Simulation summary

Formula, Space group, System, Functional, Film refractive index at 262 nm, Im(ñ) of the film at 262 nm
half-Heusler HfIrSb, F-43m, "gap: HSE06, wavelength: 262, period: 100, width: 30, height: 150", "r2SCAN+rVV10 with the gap of HSE06, with independent particles", 2.74, 1.99